In2KCSb in P4mm, (001) biaxial strain, ε∥ = +3%, ε⊥ = 0 | r2SCAN | electronic DOS in a window of about ±0.2 eV centered on the Fermi energy: 0.321 states/eV per atom | mean biaxial stress (tension positive): 2.425 GPa
NbC (niobium(IV) carbide) in P6_3/mmc | r2SCAN | electronic DOS in a window of about ±0.2 eV centered on the Fermi energy: 0.216 states/eV per atom
ZnGeAl in P4mm | LDA | electronic DOS in a window of about ±0.2 eV centered on the Fermi energy: 0.382 states/eV per atom | ⟨vF⟩: 11.23 10⁵ m/s
WC-type molybdenum phosphide, under uniaxial strain of -0.8% in the [0001] direction | r2SCAN | electronic DOS in a window of about ±0.2 eV centered on the Fermi energy: 0.389 states/eV per atom | ⟨vF⟩: 6.189 10⁵ m/s | energy relative to the unstrained structure: 1.263 meV/atom | longitudinal stress in uniaxial tension (+) or compression (−): -3.374 GPa
Fe2BaP2 in I4/mmm, at p = 10 GPa | r2SCAN | electronic DOS in a window of about ±0.2 eV centered on the Fermi energy: 0.465 states/eV per atom
WTaCN in Pmm2, under uniaxial strain of +1.5% in the [001] direction | PBE | electronic DOS in a window of about ±0.2 eV centered on the Fermi energy: 0.096 states/eV per atom | energy relative to the unstrained structure: 4.171 meV/atom | longitudinal stress in uniaxial tension (+) or compression (−): 8.257 GPa
SiC (silicon carbide) in P-6m2 | PBE+D4 | electronic DOS in a window of about ±0.2 eV centered on the Fermi energy: 0.282 states/eV per atom | ⟨vF⟩: 10.80 10⁵ m/s | relative energy vs. the R3m polymorph: 1273 meV/atom
TiNb2Mo5 in Cm, -2.4% biaxial strain in the (001) plane | SCAN | electronic DOS in a window of about ±0.2 eV centered on the Fermi energy: 0.620 states/eV per atom
CsCl-type ruthenium monosilicide | LDA | electronic DOS in a window of about ±0.2 eV centered on the Fermi energy: 0.116 states/eV per atom
CuLiB2Si2 in P-3m1 | PBEsol | electronic DOS in a window of about ±0.2 eV centered on the Fermi energy: 0.153 states/eV per atom
Cd3PAs in P3m1, at p = 2 GPa | PBEsol | electronic DOS in a window of about ±0.2 eV centered on the Fermi energy: 0.202 states/eV per atom
A15 AuTi3, (001) biaxial strain, ε∥ = +2%, ε⊥ = 0 | r2SCAN | electronic DOS in a window of about ±0.2 eV centered on the Fermi energy: 0.956 states/eV per atom | energy relative to the unstrained structure: 12.65 meV/atom | mean biaxial stress (tension positive): 6.402 GPa